lanthanum tritelluride (LaTe3) (#63); r2SCAN+rVV10; magnetic moment per atom: 0.00 Bohr magnetons per atom
Mg2TaN2 (P-3m1); r2SCAN+rVV10; atomic volume: 12.4 Å³/atom
Mn3FeRh6 (#8); r2SCAN; atomic volume: 13.8 Å³/atom
Hf2TaN3 (#194); r2SCAN; B_0: 305 GPa
ZnSi2O5 (#66); r2SCAN; optical permittivity ε_opt: 2.37; lowest zone-center optical phonon frequency: 19 cm-1; highest zone-centre vibrational frequency including the LO shift: 1280 cm-1
CuGaSi2As4 (#82), temperature: 300; Boltzmann equation in r2SCAN; lattice thermal conductivity (κ_xx + κ_yy + κ_zz)/3 at 300 K in r2SCAN: 27.4 W/m·K; lattice contribution to the thermal conductivity along the least conducting axis at 300 K, calculated by solving the BTE with the r²SCAN functional: 25.95 W/m·K; highest-to-lowest directional ratio of lattice thermal conductivity κ_l at 300 K obtained by solving the BTE with r2SCAN force constants: 1.08; mean relative spectral width of the phonon modes at 300 K from Boltzmann transport theory at the r²SCAN level: 0.43 %; coherence fraction κ_C/(κ_P + κ_C) at 300 K from r2SCAN BTE calculations: 0.26 %
Cs3TaO4 (#186); PBE0; magnetic moment per atom: 0.00 Bohr magnetons per atom
Si2TeS (Cc); r2SCAN+rVV10; shear modulus μ: 16 GPa; Young's modulus: 40 GPa
KC4 (#71); r2SCAN+rVV10; shear modulus μ: 46 GPa; Young's modulus: 111 GPa
delta-AuSn (P63/mmc), (10-11) surface; r2SCAN; surface energy γ: 0.65 J/m²
beryllium arsenide (Be3As2) (#2), temperature: 300; HSE06; κ_L along c at 300 K (HSE06, phonon BTE): 5.57 W/m·K
selenium(IV) oxide (SeO2) (#176), (10-10) surface; r2SCAN+rVV10; surface energy γ: 0.36 J/m²
Ta3W2Al (#123), spin-orbit: if heavy; the Boltzmann equation for a metal (on r2SCAN's electron-phonon coupling, with PBEsol's spin-orbit correction); intrinsic (phonon-limited) resistivity ρ_e-ph at T = 300 K (r²SCAN plus SOC correction, if any): 43.11 μΩ-cm; phonon contribution to the resistivity at T = 300 K along the best-conducting axis: 37.76 μΩ-cm; electrical resistivity anisotropy ratio (max/min): 1.59; electron λ_mfp (300 K, r2SCAN, any SOC correction applied): 5.7 nm; r2SCAN Drude scattering time τ of electrons at 300 K, including any SOC correction: 12.9 fs; electrical resistivity of a square nanowire 8 nm wide at 300 K (r2SCAN, with any SOC correction): 60.9 μΩ-cm
CuBe2AlO4 (#164), temperature: 300; Boltzmann equation in r2SCAN; Tr(κ_L)/3 at 300 K from DFT (r2SCAN) and the Boltzmann transport equation: 88.41 W/m·K; lattice contribution to the thermal conductivity along the least conducting axis at 300 K, calculated by solving the BTE with the r²SCAN functional: 56.56 W/m·K; highest-to-lowest directional ratio of lattice thermal conductivity κ_l at 300 K obtained by solving the BTE with r2SCAN force constants: 1.84; mean relative spectral width of the phonon modes at 300 K from Boltzmann transport theory at the r²SCAN level: 0.47 %; coherence fraction κ_C/(κ_P + κ_C) at 300 K from r2SCAN BTE calculations: 0.43 %
HfSiSe (P4/nmm); r2SCAN; ρ: 8.23 g/cm3; ΔE vs. competing phases: -38 meV per atom; atomization energy per atom: 5.65 eV/atom; DOS at E_F: 0.16 per eV per atom; vs experiment: density 8.65 g/cm³ (tetragonal, X-ray density)
KVS2 (#166); r2SCAN; E_f: -1.32 eV/atom
copper(II) telluride (CuTe) (#129); r2SCAN+rVV10; magnetic moment per atom: 0.00 Bohr magnetons per atom
Na2ZnSn4Ge (#122); HSE06; computed band-gap energy: 0.75 eV
CaMgMn2O4 (Pc); derived from displacements and Berry phases for the dielectric response (r2SCAN); average polar-mode frequency ⟨ω⟩: 374 cm-1
aluminium titanate (Al2TiO5) (#2); a learned potential, harmonic, on a structure that the potential relaxed and DFT didn't; lowest Γ-point optical phonon frequency from a machine-learned potential (negative if imaginary): 120 cm-1; maximum phonon frequency at Γ from a machine-learned interatomic potential (no NAC): 892 cm-1; minimum phonon frequency over cell-doubling q-points with a machine-learned interatomic potential (negative values denote imaginary frequencies): 80 cm-1; MLIP maximum phonon frequency: 1000 cm-1; average vibrational frequency calculated with a machine-learned force field: 469 cm-1; zero-point vibrational energy (ZPVE) from a machine-learning interatomic potential: 87.2 meV per atom
pyrite-type zinc peroxide, (211) surface; r2SCAN (remark: may be polar); surface energy γ: 1.17 J/m²
Ta3Ge (#62); r2SCAN; ρ: 14.76 g/cm3; ΔE vs. competing phases: 88 meV per atom; atomization energy per atom: 7.18 eV/atom; DOS at E_F: 0.49 per eV per atom; vs experiment: Ta3Ge (Fe3P type, I-4): density 14.83 g/cm³ (X-ray density, X-ray powder diffraction)
Li2Zn2PdO4 (Immm), temperature: 300; Boltzmann equation in PET-MAD, on a structure that the potential relaxed and DFT didn't; relative coherence contribution to the lattice thermal conductivity at 300 K (BTE, machine-learned potential): 1.55 %; four-phonon scattering rate normalized to the total rate for heat-carrying phonons at 300 K (BTE with MLP force constants): 6.9 %; κ-weighted median phonon MFP (MLIP, BTE, 300 K): 33.6 nm; MLIP lattice thermal conductivity in the a direction at 300 K from the phonon BTE: 29.11 W/m·K; MLIP-based phonon thermal conductivity in the b direction at 300 K from Boltzmann transport theory: 12.15 W/m·K; c-axis phonon thermal conductivity κ_ph at T = 300 K (Boltzmann transport equation, MLFF): 9.17 W/m·K
Fe9AsTe7 (#99); r2SCAN; E_f: -0.09 eV/atom
Nb2MoSe (#129); r2SCAN; atomic volume: 18.5 Å³/atom
Y2Bi12O14(TeO3)4Te2S (#42); r2SCAN+rVV10; shear modulus μ: 32 GPa; Young's modulus: 79 GPa
BaSnTeO6 (#149); r2SCAN; E_f: -1.96 eV/atom
Ni3ZnGaGe (P-6m2); r2SCAN; magnetic moment per atom: 0.00 Bohr magnetons per atom
WFe7Al18Si4 (#146); r2SCAN; largest local moment: 1.48 μ_B; magnetisation μ_0M: 0.00 T; abs(P(E_F)): 96 %
ramsdellite titania; HSE06; E_f: -3.15 eV/atom; vs experiment: TiO2 (phase not stated): formation enthalpy -944.7 kJ/mol (298 K)
TlHoSe2 (#166); PBEsol, with the gap widened to HSE06's (remark: 4f levels left out); ε_∞ (scissor-corrected to the HSE06 gap): 7.6; static permittivity ε_s (HSE06-corrected band gap): 25.4
Mg3Hf2N4 (#166); r2SCAN; atomic volume: 12.4 Å³/atom